Simulation summary

YAlO₃ [R-3, no. 148]
functional: GGA-PBE
remark: doubtful: it includes the strain energy of another functional's geometry
formation energy from the elements: -3.13 eV atom⁻¹
lab value: YAlO3 (perovskite, Pnma): formation enthalpy = -1813.4 kJ/mol (298 K)